Calculated properties

With LAK on r²SCAN geometries, we obtain for an O atom (bonded to 3 In and 1 Zn; to 3 In and 2 Zn without the defect; 2.93 Å from the defect) at an O vacancy (charge +2; the missing O was bonded to 1 In and 3 Zn; nearest metals Zn at 2.2 Å, Zn at 2.4 Å, Zn at 2.4 Å, In at 2.6 Å and Zn at 3.1 Å) in In-Zn-O in the amorphous phase (In:Zn at. ratio 1:3) (remark: such values missed their lab check; a learned potential made the glass) a quadrupole coupling C_Q of ¹⁷O of -1.45 MHz.
Calculations on a C-for-N substitution in hexagonal boron nitride (spin-polarized, total moment 1 μB at charge state 0 and 0 μB at charge state -1) with DD-r²SCAN (remark: such values missed their lab check) yield a relaxation energy (charge 0, from the geometry of charge -1) of 0.45 eV, a Huang Rhys factor (charge 0, from the geometry of charge -1) of 3.3, an effective phonon energy (charge 0, along the 0/-1 configuration coordinate) of 125 meV, a relaxation energy (charge -1, from the geometry of charge 0) of 0.45 eV, a Huang Rhys factor (charge -1, from the geometry of charge 0) of 3.2 and an effective phonon energy (charge -1, along the 0/-1 configuration coordinate) of 128 meV.
Calculations on solute Os atoms in hexagonal molybdenum monocarbide (P-6m2, hexagonal) (chemical potentials bounded by the elemental phases or spontaneous vacancy formation, competing compounds not considered) with DFT (r2SCAN) (remark: this method missed its lab check; this route is in doubt) yield an equilibrium activation energy of diffusion by C vacancies, from its most stable site (Mo-rich) of 9.79 eV and an equilibrium activation energy of diffusion by C vacancies, from its most stable site (C-rich) of 11.07 eV.
Calculations on the reaction O-SiH3* + H2O → O-SiH2(OH)* + H2 (co-reactant's ligand exchange; following O-H* + SiH3(NiPr2) → O-SiH3* + HNiPr2; the grafted Si is bonded to one O of the surface) on hydroxylated α-Al2O3(0001) (15.3 bridging OH nm⁻²) (lateral cell size 1.37 nm²) with r²SCAN+rVV10 yield a zero-point correction to the activation barrier (from the adsorbed state) of -0.12 eV, a zero-point correction to the transition-state energy (relative to the separated reactants) of -0.03 eV, a zero-point correction to the adsorption energy before reaction of 0.09 eV and a zero-point correction to the reaction energy (from the separated reactants to the separated products) of -0.11 eV.
Calculations on gaseous GaMe2(OEt) (name: ethoxodimethylgallium) with G0W0@ωB97X-D3(BJ)//ωB97X-D3(BJ) (remark: not checked against measurements) yield a binding energy of occupied level 2 (counted from the highest, with levels of like energy grouped) of 10.5 eV, a binding energy of occupied level 3 (counted from the highest, with levels of like energy grouped) of 12.5 eV, a binding energy of occupied level 4 (counted from the highest, with levels of like energy grouped) of 13.0 eV, a binding energy of occupied level 5 (counted from the highest, with levels of like energy grouped) of 13.5 eV, a binding energy of occupied level 6 (counted from the highest, with levels of like energy grouped) of 14.1 eV and a binding energy of occupied level 7 (counted from the highest, with levels of like energy grouped) of 14.3 eV.
With PBEsol on HSE06 geometries, we obtain for Al on Ga's site with added H (charge +1; 1.4 Å into the amorphous InGa3Zn2O8 from the interface; nearest its centre are Al at 1.6 Å, H at 1.6 Å and O at 1.8 Å) in a stack of amorphous HfO2 on amorphous InGa3Zn2O8 (remark: atoms' shifts narrowly missed their lab check; one small model of the interface) an initial-state O 1s binding-energy shift caused by the defect (one atom 1.8 Å from the defect's centre) of 0.04 eV, an initial-state O 1s binding-energy shift caused by the defect (one atom 2.0 Å from the defect's centre, the lower in value of 2 sorts there) of 0.09 eV, an initial-state O 1s binding-energy shift caused by the defect (one atom 2.0 Å from the defect's centre, the higher in value of 2 sorts there) of 1.31 eV, an initial-state O 1s binding-energy shift caused by the defect (one atom 2.2 Å from the defect's centre) of 0.05 eV, an initial-state Zn 2p binding-energy shift caused by the defect (one atom 2.5 Å from the defect's centre) of 0.37 eV and an initial-state O 1s binding-energy shift caused by the defect (one atom 2.8 Å from the defect's centre) of 0.80 eV.
Calculations on the gas-phase ligand exchange Pt(CH3)2(cod) + BCl3 → Pt(CH3)(cod)Cl + BCl2CH3 (cod: 1,5-cyclooctadiene) with transition-state theory with Eckart tunneling on PBE0-D3(BJ)//ωB97X-D3(BJ) (remark: not checked against measurements; a far lower saddle may exist) yield a log10 of the rate constant in cm³ molecule⁻¹ s⁻¹ (100 °C, high-pressure limit) of -17.9, a log10 of the rate constant in cm³ molecule⁻¹ s⁻¹ (200 °C, high-pressure limit) of -17.5, a log10 of the rate constant in cm³ molecule⁻¹ s⁻¹ (300 °C, high-pressure limit) of -17.2 and a log10 of the rate constant in cm³ molecule⁻¹ s⁻¹ (400 °C, high-pressure limit) of -17.0.
Calculations on interstitial Ru in luzonite Ga3AlAs4 (P-43m) (an ordered alloy) with DD-RSH-CAM yield a distance from the Ru atom to its nearest neighbour, Al (charge +2) of 2.56 Å, a distance from the Ru atom to its nearest neighbour, Al (charge +1) of 2.53 Å and a distance from the Ru atom to its nearest neighbour, Al (charge 0) of 2.50 Å.
Calculations on HCO adsorbed on the Mo(110) surface precovered with 6.2 × 10^14 I atoms/cm² (lateral cell area: 1.12 nm²) with rev-vdW-DF2 yield a shortest bond from adsorbate C to surface Mo of 2.12 Å, a shortest bond from adsorbate O to surface Mo of 2.14 Å, a C-H bond length within the adsorbate of 1.10 Å and a C-O bond length within the adsorbate of 1.41 Å.
With DD-PBE0 on HSE06 geometries, we obtain for a H–Na defect pair (H_i–Na_Mg) in cubic magnesium monoxide (Fm-3m, cubic) (charge -1, spin 1/2, about C3v symmetry, nucleus: Mg with 1 H at 1.86 Å and 6 O at 2.09 to 2.19 Å, 1.86 Å from the atom with the most spin, mean of 3 alike) (remark: this charge is never the stable one) a net spin on the atom (in its Voronoi cell) of -0.001 electrons.
Calculations on trigonal hafnium(IV) sulfide (P-3m1, trigonal) (1T phase, slip plane (0001), shear direction [2-1-10], remaining stresses relaxed to zero) with optB88-vdW (remark: the same calculation in r2SCAN+rVV10 missed its lab check; the indices depend on the axes' setting, which may be turned 180° about c from the usual one) yield an ideal shear strength (first peak of the true stress) of 0.50 GPa.
Calculations on an O atom (neighbours Ga at 1.83 Å (which has 4 O), Zn at 1.90 Å (4 O), Zn at 2.08 Å (4 O); 2.6 Å from the defect) at an O vacancy with one H 2.5 Å away (charge -1; as H on metal; the missing O was bonded to 1 Ga and 2 Zn; the metals nearest to the vacant site are Zn at 1.3 Å, Ga at 1.7 Å, Ga at 2.8 Å, Zn at 2.9 Å and Zn at 3.4 Å) in a-In–Ga–Zn–O with cation ratio In:Ga:Zn = 1:3:6 with HSE06 on r²SCAN geometries (remark: such values missed their lab check; a learned potential made the glass; metals trap two of the electrons, and in HSE06 such forms are almost never as stable as charge +1) yield a quadrupole coupling C_Q of ¹⁷O of 4.56 MHz and a field-gradient asymmetry η of 0.13.
Calculations on the reaction Zr(HCOO)3* + F* + HCOOH(g) → Zr(HCOO)4* + HF(g) at a top Zr atom (originally bonded to 6 F; already out on the surface, 6.4 Å from its lattice site) on fluorinated monoclinic ZrO2(-111) surface at a F coverage of 18.0 nm⁻² (1.33 nm² cell of a rebuilt version of the surface) with ωB97M-V//r²SCAN+rVV10 (remark: not checked against measurements; includes a rearrangement of the surface; the last uptake includes an O atom's return to its site; the surface has many rebuilt forms, and lower ones may exist; the surface is metastable, as it has a lower form) yield a reaction energy of the ligand's uptake of -0.22 eV.
Calculations on Hf0.75Zr0.25O2 (polar orthorhombic Pca2₁) doped with Ca on 3.12% of the cation sublattice and charge-balanced by vacancies on 1.56% of O sites (σ = 0, Hf23Zr8CaO63 SQS (one configuration), homogeneous P reversal through P4_2/nmc) with HSE06 on r²SCAN+rVV10 geometries yield a calculated band gap (at the transition state) of 5.53 eV.
With PBE0-D3(BJ) on r²SCAN+rVV10 geometries, we obtain for the reaction Si-O + H2 → Si-H + H-O of one molecule with one Si-O bond in amorphous SiOₓ with x = 1.5 (modelled as Si44O66) (at one 1.62 Å bond picked as typical, with the attacked Si bonded to 3 O and 1 Si, and the leaving O to 2 Si at an angle of 148° to the bond) (remark: not checked against measurements; the glass is a bond-switching model) an energy of the molecule beside the bond before it reacts (relative to the free gas and the empty glass) of -0.04 eV.
Calculations on a Ga atom (bonded to 4 O at 1.81 to 1.89 Å) (the lower in coupling of 2 such) in Ga-Zn-O in the amorphous phase (Ga:Zn at. ratio 1:1) (defect-free quenched configuration #5) with HSE06 on r²SCAN geometries (remark: such values missed their lab check; a learned potential made the glass) yield a quadrupole coupling C_Q of ⁷¹Ga of -15.4 MHz.